Computed values

Within HSE06 hybrid DFT, a Ta interstitial (Ta<sub>i</sub>) in zinc-blende gallium monoarsenide (+1 charge state, spin-1, near-C_3v symmetry) is found to have a spin population summed over all As atoms of 0.50 electrons, a spin population summed over all Ga atoms of 0.24 electrons and a spin population summed over all Ta atoms of 1.26 electrons.